{"compound": "CaBiSbO4", "space_group": "Cm", "method": "SevenNet-l3i5 (machine-learned potential)", "polycrystalline transverse sound velocity [km s⁻¹]": 1.696, "elastic-constant Debye temperature TD [K]": 217.4}
{"compound": "Hg2Zn3Se2S2Te", "space_group": "Pm", "method": "Stillinger-Weber (force field)", "polycrystalline transverse sound velocity [km s⁻¹]": 2.130, "elastic-constant Debye temperature TD [K]": 243.8}
{"compound": "Fe2Ir3RhPt3", "space_group": "Cm", "method": "MACE-MPA-0 (machine-learned potential)", "remark": "not the ground state", "polycrystalline transverse sound velocity [km s⁻¹]": 2.698, "elastic-constant Debye temperature TD [K]": 369.0}
{"compound": "MgTa2Se3S", "space_group": "Pmn21", "method": "DFT-r2SCAN", "polycrystalline transverse sound velocity [km s⁻¹]": 2.614, "elastic-constant Debye temperature TD [K]": 318.4}
{"compound": "V2Cr3MoMn6", "space_group": "I4mm", "method": "SevenNet-l3i5 (machine-learned potential)", "polycrystalline transverse sound velocity [km s⁻¹]": 3.171, "elastic-constant Debye temperature TD [K]": 466.2}
{"compound": "Ca4SiGeO8", "space_group": "Cmmm", "method": "rigid-ion Morse (force field)", "polycrystalline transverse sound velocity [km s⁻¹]": 4.395, "elastic-constant Debye temperature TD [K]": 650.3}
{"compound": "Cu5AgSn2Sb2", "space_group": "Pm", "method": "PET-OMat-S (machine-learned potential)", "polycrystalline transverse sound velocity [km s⁻¹]": 1.392, "elastic-constant Debye temperature TD [K]": 178.6}
{"compound": "Mn2FePdNi2", "space_group": "P4mm", "method": "DFT-PBEsol", "polycrystalline transverse sound velocity [km s⁻¹]": 2.803, "elastic-constant Debye temperature TD [K]": 405.3}
{"compound": "TiMn7In", "space_group": "Imm2", "method": "MACE-MPA-0 (machine-learned potential)", "remark": "doubtful: it relaxed to a cell whose proportions differ from the given one's by over 8%", "polycrystalline transverse sound velocity [km s⁻¹]": 2.636, "elastic-constant Debye temperature TD [K]": 377.4}
{"compound": "Co3Cu4Ni", "space_group": "Pm", "method": "SevenNet-l3i5 (machine-learned potential)", "polycrystalline transverse sound velocity [km s⁻¹]": 2.751, "elastic-constant Debye temperature TD [K]": 410.2}
{"compound": "Ti9AlGa5", "space_group": "Cm", "method": "PET-OMat-S (machine-learned potential)", "polycrystalline transverse sound velocity [km s⁻¹]": 2.680, "elastic-constant Debye temperature TD [K]": 353.5}
{"compound": "PdRh3Ni4As2P2", "space_group": "I4mm", "method": "PET-OMat-S (machine-learned potential)", "polycrystalline transverse sound velocity [km s⁻¹]": 2.513, "elastic-constant Debye temperature TD [K]": 359.1}